Q: What does r2SCAN give for a Fe interstitial in monoclinic ZrO2 [P21/c] (net charge: +3, number of unpaired electrons: 3)?
A: The on-site force constant of Fe (softest direction) is 9.7 eV/Å², the on-site force constant of Fe (intermediate direction) is 35.3 eV/Å² and the on-site force constant of Fe (stiffest direction) is 37.8 eV/Å².